First-principles data

* AuNaK (Fmmm): r²SCAN phonon-limited resistivity at 300 K along the best direction in r2SCAN 7.82 μΩ cm, ratio of the highest to the lowest resistivity by direction in r2SCAN 3.25, phonon-limited resistivity at 77 K by Ziman's formula in r2SCAN 3.13 μΩ cm, rise of the phonon-limited resistivity with temperature at 300 K in r2SCAN 0.339 % per K, Drude lifetime of the electrons at 300 K in r2SCAN 17.5 fs, plasma energy in r2SCAN 4.53 eV
* KNaLi2S2O8 (P-3m1): r²SCAN+rVV10 lowest optical vibration at Γ -190 cm⁻¹, highest vibration at Γ, with the longitudinal shift 1228 cm⁻¹
* Cs2AgSbCl6 double perovskite (Fm-3m): r²SCAN density 3.83 g/cm³, energy above competing phases -11 meV/atom, cohesive energy 2.98 eV/atom
* AlGaN2 (P3m1): r²SCAN+D4 density 4.80 g/cm³, energy above competing phases 8 meV/atom
* CsWAsO6 (P4122): r²SCAN magnetic moment 0.00 μB per atom
* TiNa2S3 (C2/m): r²SCAN+rVV10 theoretical least direct gap 1.51 eV
* zirconium monogermanide (Cmcm): PBEsol, quasi-harmonic to first order mean linear thermal expansion at 300 K by PBEsol 9.4 10⁻⁶/K, mean linear thermal expansion from 300 to 1000 K by PBEsol 10.0 10⁻⁶/K, mean Grüneisen parameter at 300 K by PBEsol 1.75, thermal pressure coefficient at 300 K by PBEsol 3.72 MPa/K
* SnTiHf (P6_3/mmc): r²SCAN magnetic moment 0.00 μB per atom
* CsIClF (R3m): r²SCAN magnetic moment 0.00 μB per atom
* BaSe2H2 (P-1): r²SCAN+rVV10 formation energy -0.97 eV per atom
* Sn2NaP2 (P-3m1): r²SCAN+rVV10 density 4.38 g/cm³, energy above competing phases 73 meV/atom, cohesive energy 3.26 eV/atom, states at Fermi level 0.22 per eV per atom
* Mg2KF5 (P-62m): r²SCAN static dielectric constant 6.4
* rock-salt PbSe (Fm-3m): r²SCAN+rVV10 density 8.21 g/cm³, energy above competing phases -358 meV/atom, cohesive energy 3.57 eV/atom; vs observed: density = 8.1 g/cm³ (300 K), cohesive energy = 523 kJ/mol (heats of formation)
* ZnScGe (Pnma): GGA-PBE formation energy -0.56 eV per atom
* PtMgLiP (F-43m): r²SCAN magnetic moment 0.00 μB per atom
* ReBiCs2O6 (R3m): r²SCAN electronic permittivity 4.78, lowest optical vibration at Γ 72 cm⁻¹, highest vibration at Γ, with the longitudinal shift 896 cm⁻¹
* Pd6PrSi4 (P-6m2): r²SCAN formation energy -0.79 eV per atom
* Ga6Ni4Co (P4/mmm): r²SCAN formation energy -0.31 eV per atom
* Mg4YbS5 (R-3m), temperature: 300: r²SCAN lattice thermal conductivity in its best direction at 300 K by the Boltzmann equation in r2SCAN 5.40 W/(m K), lattice thermal conductivity in its worst direction at 300 K by the Boltzmann equation in r2SCAN 2.45 W/(m K), ratio of the best direction's lattice thermal conductivity to the worst's at 300 K by the Boltzmann equation in r2SCAN 2.20, mean lattice thermal conductivity with one isotope of each element at 300 K by the Boltzmann equation in r2SCAN 4.53 W/(m K), mean width of the phonons, as a share of their frequency, at 300 K by the Boltzmann equation in r2SCAN 1.6 %, share of the lattice thermal conductivity that is tunnelling between modes at 300 K by the Boltzmann equation in r2SCAN 9 %
* zinc platinocyanide (Cccm): PBE0 band gap by PBE0 4.49 eV
* Al3VO7 (R3): r²SCAN density 3.50 g/cm³, cohesive energy 6.22 eV/atom
* Al2Mo3B10 (R-3m): r²SCAN+rVV10 magnetic moment 0.00 μB per atom
* WSc2Ba3O9 (P-3m1): r²SCAN electron effective mass 1.08 electron masses
* Si2(CN2)N2 (Aea2): r²SCAN+rVV10 theoretical Kane energy of the transition across the least direct gap 0.00 eV